1. CsCr2Se4 (P2/m), u: 7.5, double counting: fixed, bands: r2scan, kelvin: 600: r2SCAN+DMFT at 600 K with U = 7.5 eV and a fixed double counting, paramagnetic, with an assumed rate for phonons (remark: sensitive to the assumed scattering) paramagnetic-state thermoelectric power at 600 K from dynamical mean-field theory -30.1 μV/K
2. RhSbS (P213): full matrix elements in PBEsol, on HSE06's bands full-matrix-element electron mobility 17 cm²/Vs
3. NbCoGe (F-43m): r²SCAN bulk modulus 195 GPa
4. Ga$_{3}$O$_{14}$Pb$_{3}$SbSi$_{2}$ (P321): HSE06 net magnetic moment μ 0.00 μB/atom
5. MoRu$_{2}$ (Cmcm): r2SCAN, from the Fermi surface average Drude plasma frequency 5.64 eV
6. AsSe$_{2}$ (C2): r²SCAN mean atomic volume 29.0 Å³ per atom
7. MgHg2CdTe4 (I-42m), temperature: 300: HSE06 largest eigenvalue of the κ$_{l}$ tensor at room temperature (HSE06 + BTE) 1.36 W m⁻¹ K⁻¹, κ$_{L}$,avg (300 K, isotopically pure, BTE, HSE06) 1.26 W m⁻¹ K⁻¹, HSE06-BTE ratio of four-phonon to total scattering for heat-conducting modes at room temperature 28.0 %, phonon mean free path at 50% cumulative lattice thermal conductivity at room temperature (BTE, HSE06) 53.2 nm, lattice contribution to the a-axis thermal conductivity at room temperature (HSE06 + BTE) 1.36 W m⁻¹ K⁻¹, lattice thermal conductivity along the b axis at room temperature from the Boltzmann transport equation with HSE06 1.36 W m⁻¹ K⁻¹
8. AuMgY (P$\bar{6}$2m): r²SCAN calculated band gap 0.00 eV
9. AlBCu$_{2}$S$_{4}$ (I$\bar{4}$): derived from AMSET without the carriers' screening of phonons (r2SCAN's bands fitted to HSE06's, with spin-orbit coupling), and from the phonons' Boltzmann equation (r2SCAN) peak n-type ZT at 600 K with the lattice thermal conductivity scaled from 300 K 0.146
10. FNZr (P2$_{1}$/c): r2SCAN+rVV10 shear modulus G 69 GPa, tensile modulus 181 GPa
11. F$_{6}$K$_{2}$Ti (P$\bar{3}$m1): r2SCAN+U+rVV10 formation energy -3.52 eV/atom
12. CsHfNaTe$_{3}$ (Cmcm): r²SCAN electronic part of the relative permittivity at the r²SCAN level 8.32
13. NaP$_{5}$ (Pnma): HSE06 calculated band gap 2.05 eV
14. Ca$_{3}$O$_{7}$Sn$_{2}$ (Cmc2$_{1}$): Meep, on r2SCAN with the gap of HSE06 polarization extinction ratio (PER) of the wire grid at 248 nm 2.5 dB, transmittance of the wire-grid polariser at a wavelength of 248 nm 90 %
15. ordered Zr$_{0.8}$Ti$_{0.2}$N (I4/m): r²SCAN spread of the SC gap Δ(k) over the FS (r2SCAN, incl. any SOC correction) 43 %, London magnetic penetration depth of the defect-free crystal 37 nm, clean-limit coherence length (r2SCAN, with any SOC correction) 35 nm, product λ⟨ω²⟩ of EPC constant and mean square phonon frequency in r2SCAN, with any SOC correction 1161 meV², r2SCAN logarithmically averaged phonon energy ħω_log, with the spin-orbit coupling correction if any 24.2 meV
16. Cu$_{3}$RbSe$_{2}$ (P$\bar{3}$m1): HSE06 calculated band gap 2.65 eV